DFT results

Within PBE+U, Fe₂KO₃ (C2/m, #12) is found to have a maximum site-projected spin moment of 4.270 μ_B.